First-principles data

formula	symmetry	case	functional	remark	result
Nb4KrF22	P1, no. 1	-	r²SCAN+rVV10	-	computed band gap 3.9 eV
Ta3AlC	Cmcm, no. 63	(023) surface	r2SCAN meta-GGA	-	surface energy 2.9 J/m²
Ta18Nb8HgBi4	P4/mmm	-	r2SCAN meta-GGA	-	density 12.98 g/cm³; energy above competing phases 34 meV/atom; cohesive energy 6.59 eV/atom; states at Fermi level 1.08 per eV per atom
BiSi4N7	F-43m, no. 216	-	r2SCAN meta-GGA	-	formation energy -0.5 eV per atom
BiInS3	P321	-	r²SCAN+rVV10	-	net magnetic moment 0.0 μB per atom
PtCuBe2	P4/mmm, no. 123	(001) surface	r2SCAN meta-GGA	-	work function 4.3 eV
ThMnSi	P4/nmm	-	r2SCAN meta-GGA	-	density 8.40 g/cm³; energy above competing phases -6 meV/atom; cohesive energy 5.17 eV/atom; states at Fermi level 0.43 per eV per atom
Pb3O2(OH)2	R3c	-	vdW-DF-cx	-	formation energy -1.1 eV per atom
Mg8TcSn7Sb16	P-4, no. 81	(102) surface	r²SCAN+rVV10	may be polar	surface energy 0.6 J/m²
BiScO4	P2/c, no. 13	(11-1) surface, on: anion	r2SCAN meta-GGA	-	adsorption energy of H on an anion -2.54 eV
Cs3Na2SnP3	Cmce	-	r²SCAN+rVV10	-	volume 31 Å³ per atom
PtTe2	P-3m1	(0001) surface	r²SCAN+D4	-	surface energy 0.2 J/m²